cubic gallium monoarsenide, V_Ga, charge 0, spin 3/2, about C3v symmetry, nucleus: As with 4 Ga at 2.45 to 2.47 Å, 6.9 Å from the atom with the most spin, mean of 6 alike by HSE06 hybrid DFT (remark: the isotropic part lacks core polarization; in a test radical the isotropic part was over 25% off the all-electron value) → isotropic ⁷⁵As hyperfine coupling a 5.02 MHz, axial ⁷⁵As hyperfine coupling b (A∥ = a + 2b) 5.97 MHz